Simulation summary

Within r2SCAN+rVV10, an individual Zr atom on the (111) surface of Ir is found to have a minimum adatom–Ir distance at the TS of the lowest-barrier hop of 2.42 Å, a height above the topmost atom of the clean surface at the saddle point of the lowest-barrier hop of 1.97 Å, a Bader charge in the transition state (TS) of the easiest hop of 1.48 e and an abs(μ_spin) on the adatom (Hirshfeld, easiest-hop saddle) of 0.00 Bohr magnetons.
a single W adatom on Cu(111) with 0.25 ML Ir substituted into the top layer was studied in r2SCAN+rVV10 (remark: the adatom is metastable, as it's lower once it enters or rearranges the surface; the added element's arrangement is assumed), where its shortest adatom–Ir bond length at the global-minimum site equals 2.25 Å, its Δz from the clean surface's topmost atom, at the most stable binding site equals 1.85 Å, its Bader charge at the lowest-energy site equals 0.52 e and its adatom local spin magnetic moment, magnitude, by Hirshfeld analysis at the energetically most favorable site equals 2.27 Bohr magnetons.